DFT results

| crystal | symmetry | system | functional | remark | result |
|---|---|---|---|---|---|
| F-decorated V_N near the interface between Al2O3 and GaN(0001) | - | 4.1 Å into the GaN from interface 1, the Ga face, (0001), of GaN against Al2O3 | HISS | one site in one model; shallow levels aren't counted | q(E_F = E_VBM), GaN 2 e; stable charge q at the GaN conduction-band edge Fermi level position 0.00 e |
| Nb2O5 with an amorphous structure | - | reaction Nb-O + HF → Nb-F + H-O of one molecule with one Nb-O bond, at one 1.9 Å bond picked as typical, with the attacked Nb bonded to 6 O, and the leaving O to 3 Nb at angles of 106° and 131° to the bond | r²SCAN+rVV10 | barely checked against measurements; a learned potential made the glass; probably about 0.2 eV too low, to judge by coupled cluster on molecules; the search is unsure in glasses with a metal; the attacked bond doesn't fully break | E(TS) − E(free molecule) − E(empty glass) 0.11 eV |
| alpha-aluminium oxide | - | defect pair of C at the O position and Cl at the O position, charge 0, spin 1/2, about C1 symmetry, nucleus: O with 4 Al at 1.86 to 1.96 Å, 2.69 Å from the atom with the most spin | r²SCAN on HSE06 geometries | in a test radical the isotropic part was over 25% off the all-electron value | a_iso(¹⁷O) -34.1 MHz; uniaxial hyperfine constant b of the oxygen-17 nucleus (A∥ = a + 2b) -6.06 MHz |
| unsupported 7-cation-layer slab model of the (0001) surface of α-Al2O3 (corundum, R-3c) | - | indexed on a 4.8 × 4.8 × 13.0 Å cell, 2×2 cell, bare, doped with 1 La for Al per 78 Å² cell, dopants in the outermost cation layer | r²SCAN+rVV10 | not checked against measurements | solution energy (taking up hexagonal La2O3 and giving off corundum) -0.221 eV per La; change in vacuum-level discontinuity on dopant incorporation (surface near the dopants minus remote surface) -1.43 eV |
| near-interface O_i at the GaN(0001)/Al2SiO5 interface | - | 5.4 Å into the GaN from interface 2, the N face, (000-1), of GaN against Al2SiO5, bonded to 4 Ga at charge +2, bonded to 3 Ga at charge -2 | TASK | one site in one model; a metastable level in HSE06; the same calculation in HSE06 missed its lab check | thermodynamic charge transition level ε(0/-1) referenced to the GaN valence band maximum 2.90 eV; thermodynamic charge transition level ε(-1/-2) referenced to the GaN valence band maximum 1.68 eV |
| glassy InGaZnO4 | - | Ga atom (bonded to 5 O; 3.59 Å from the defect) at an O vacancy holding one H (charge -1; as H on metal; the missing O was bonded to 1 In, 1 Ga and 1 Zn; nearest metals Ga at 1.7 Å, Zn at 1.7 Å, In at 2.4 Å, Ga at 2.6 Å and In at 2.9 Å) | LAK on r²SCAN geometries | such values missed their lab check; a learned potential made the glass; it may ionize in a larger cell; metals trap two of the electrons, and in HSE06 such forms are almost never as stable as charge +1; the sign means little, as η is near 1 | ⁷¹Ga C_Q -10.9 MHz |
| 2H-MoS2 | P63/mmc | C on S's site next to F on S's site, 2H polytype, at the measured lattice, charge -1, Cs symmetry, local vibrational mode: the highest of 4 | RPBE | - | harmonic vibrational frequency 703 1/cm |
| bare WC(0001), ending in W | - | ordered monolayer of the phosphonic acid C8H19O3P (R-PO(OH)2 → RPO3H* + ½ H2, R = octyl), 3.9 molecules per nm², 2 per cell | BEEF-vdW on rev-vdW-DF2 geometries | not checked against measurements | reaction energy per molecule relative to the uncoated surface and gas-phase molecules (negative = favorable) -2.73 eV; surface work function prior to functionalisation 5.11 eV |
| GeSe with an amorphous structure | - | reaction Ge-Ge + CH3OH → Ge-OCH3 + H-Ge of one molecule with one Ge-Ge bond, at one 2.52 Å bond picked for a low transition state and for a low product, with the attacked Ge bonded to 3 Se and 1 Ge, and the leaving Ge to 2 Se and 2 Ge at angles of 96°, 102° and 140° to the bond | r²SCAN+rVV10 | not checked against measurements; a learned potential made the glass | reactant complex energy with respect to the isolated molecule and the empty glass -0.04 eV |
| interstitial O at the coincidence interface of C54 TiSi2(001) with two sheets of graphene | - | one solute atom per 0.59 nm², matched at 1:4 surface cells, rotated by 0.1°, graphene strained by -2.8% and -3.4%, with a the shortest axis and c the longest | r²SCAN+rVV10 | not checked against measurements; an idealized interface, with no sites tried inside the graphene; on the faces it's nearly two separate defects; the fracture surfaces are metastable | surface segregation energy of an interstitial solute from bulk TiSi2 onto the TiSi2 fracture surface (< 0 when bound) -3.43 eV |
| a free-standing (010) film of 6 cation layers cut from polar orthorhombic (Pca21) HfO2 | - | polar axis c, 2×1 cell, bare, doped with 2 Y for Hf and 1 O vacancy per 53 Å² cell, dopants in the second cation layer at the face with the higher vacuum level before doping | LDA on r²SCAN+rVV10 geometries | not checked against measurements | E_sol vs. Y2O3 (bixbyite, consumed) and HfO2 (monoclinic, released) -0.191 eV per Y; doping-induced change in the vacuum-level step (face with the higher undoped vacuum level minus face with the lower) -0.44 eV |
| amorphous In-Ga oxide (In:Ga = 1:2) | - | Ga atom (neighbours O at 1.80, 1.83 and 2.02 Å; H at 1.55 Å; nearest metal In at 2.99 Å; 1.55 Å from the defect) at an O vacancy holding two H (charge 0; as two H on metals; the missing O was bonded to 2 Ga; nearest metals Ga at 1.7 Å, Ga at 1.9 Å, Ga at 2.6 Å, In at 3.4 Å and In at 3.5 Å) | r²SCAN ΔSCF | not checked against measurements; a learned potential made the glass; includes a lasting rearrangement of the glass | Ga 2p chemical shift in binding energy, referenced to the average of all Ga sites in the defect-free film -0.07 eV |
| 3C-silicon carbide | F-43m, #216 | Mn at the Si position, net spin 2 μB at charge +1 and 3 μB at charge 0 | HISS | such values missed their lab check | emission FWHM at 0 K for electron capture in charge state +1 0.40 eV; FWHM at 0 K of the luminescence from hole capture by a centre of charge 0 0.36 eV |
| amorphous In-Ga-Zn oxide (In:Ga:Zn = 2:1:3) | - | O atom (bonded to 2 In and 1 Ga; 3.70 Å from the defect) at interstitial H (charge -1; as H on metal; nearest metals In at 1.8 Å, Zn at 2.4 Å, Zn at 2.5 Å, In at 2.8 Å and Zn at 3.0 Å) | r2SCAN meta-GGA | not checked against measurements; a learned potential made the glass; usually not the lowest form at this charge; without the cell's charged background, about 0.2 eV higher per unit of positive charge; with the core hole its sign may differ | initial-state ΔBE(O 1s) vs. the O mean in the defect-free film 0.23 eV; initial-state ΔBE(O 1s) vs. the same atom without the defect 0.16 eV |
| interstitial B at the coincidence interface of tetragonal MoSi2(110) with β-Si3N4(0001) | - | one solute atom per 0.53 nm², matched at 3:1 surface cells, rotated by 29.9°, Si3N4 strained by 3.1% and 2.8% | r2SCAN meta-GGA | not checked against measurements; an idealized interface, with no sites tried inside the Si3N4; the fracture surfaces are metastable; may not be fully relaxed; holds only for this coverage, as the guest rebuilds the face; includes a transfer of charge that parted faces wouldn't have | energy to move a solute from an interstitial site in bulk MoSi2 to the Si3N4 fracture surface (negative if bound) -3.27 eV |
| solid Mo(C6H8N)3 (C6H8N has SMILES Cc1ccc(C)[n-]1) | - | molecular crystal, space group P21/c, 8 formula units per primitive cell | rev-vdW-DF2 | - | d_avg(Mo–N) 2.227 Å; d_avg(Mo–C) 2.305 Å; closest intermolecular N···H contact 2.33 Å; shortest intermolecular H···H distance 2.08 Å; closest intermolecular C···H contact 2.67 Å |